BaSrCu6Si2 (P-4m2), (1+1) SL / r2SCAN+SOC (remark: doubtful: it includes the strain energy of another functional's geometry) / energy of formation -0.18 eV per atom
TaNbB4 (P6/mmm), (2+2) SL / HSE06 hybrid DFT / energy of formation -0.77 eV per atom
IrSnPb (P4/mmm), 2 + 2 superlattice / mBEEF / energy of formation -0.14 eV per atom
3R-cuprous aluminate / HSE06 hybrid DFT / energy of formation -2.19 eV per atom
Pt2Ge2TeSe (P21), (2+2) SL / DFT (PBEsol) / energy of formation -0.52 eV per atom
WNi3 (P4/mmm) / r2SCAN meta-GGA / energy of formation 0.10 eV per atom
α-lanthanum dicarbide / RPA@r2SCAN (remark: doubtful: it includes the strain energy of another functional's geometry) / energy of formation -0.28 eV per atom [experiment: formation enthalpy = -17 kcal/mol (298 K)]
ZrTiSi2 (Pmn21) / r2SCAN meta-GGA / energy of formation -0.88 eV per atom